[PBEsol] InSn (I4₁md, no. 109): total magnetic moment per atom = 0.00 μB/atom
[r2SCAN] tetragonal scheelite BiVO₄: total magnetic moment per atom = 0.00 μB/atom
[r2SCAN+D4] Bi₂Ge₄Se₅S₂ (Cm, no. 8): total magnetic moment per atom = 0.00 μB/atom
[r2SCAN] Ni₂Ir₂Pt (I4/mmm, no. 139): total magnetic moment per atom = 0.00 μB/atom
[r2SCAN] orthorhombic CoTe2 (Pnnm): total magnetic moment per atom = 0.33 μB/atom
[r2SCAN] FeF2 (Pa-3) (remark: the magnetic order is undecided): total magnetic moment per atom = 0.00 μB/atom; vs experiment: FeF2 (amorphous): saturation moment per atom 1.3 μB (film, approximate; saturated at high field, below 21 K, magnetization)
[r2SCANh] MgGaON (Pca2₁, no. 29): total magnetic moment per atom = 0.00 μB/atom
[r2SCAN+U] Ba₃BiFeTi₃O₁₂ (R3m, no. 160): total magnetic moment per atom = 0.00 μB/atom
[r2SCAN] TiSi₂O₆ (C2, no. 5): total magnetic moment per atom = 0.00 μB/atom
[r2SCAN+U] UV(BO₃)₂ (R3̄, no. 148): total magnetic moment per atom = 0.50 μB/atom
[r2SCAN+rVV10] HgIn₂Se₄ (I4̄2m, no. 121): total magnetic moment per atom = 0.00 μB/atom
[r2SCAN+rVV10] NiWSe₂Cl₂ (P3m1, no. 156) (remark: the magnetic order is undecided): total magnetic moment per atom = 0.33 μB/atom
[r2SCAN] Ta₃WNi₄B₄ (Pmn2₁, no. 31): total magnetic moment per atom = 0.00 μB/atom
[LDA] LaPtO (Cmcm): total magnetic moment per atom = 0.00 μB/atom
[r2SCAN+rVV10] Ge5As4P25 (P1): total magnetic moment per atom = 0.00 μB/atom
[HSE06] Bi₂HfO₄F₂ (I4/mmm, no. 139): total magnetic moment per atom = 0.00 μB/atom
[r2SCAN] Ni₂PtSb (I4/mmm, no. 139) (remark: the magnetic order is undecided): total magnetic moment per atom = 0.00 μB/atom
[r2SCAN] YAl₃N₄ (P6₃mc, no. 186): total magnetic moment per atom = 0.00 μB/atom
[r2SCAN+rVV10] KTlSe (Pnma, no. 62): total magnetic moment per atom = 0.00 μB/atom
[r2SCAN] Hf7ZrO16 (P-1): total magnetic moment per atom = 0.00 μB/atom
[PBEsol] CaZr2NbIn2 (P4/mmm): total magnetic moment per atom = 0.00 μB/atom
[r2SCAN+U] Sr2V3O9 (Cc): total magnetic moment per atom = 0.00 μB/atom
[r2SCAN] Mg₂HgCdZn₂As₄ (I4₁cd, no. 110): total magnetic moment per atom = 0.00 μB/atom
[r2SCAN] SrSnN₂ (R3̄m, no. 166): total magnetic moment per atom = 0.00 μB/atom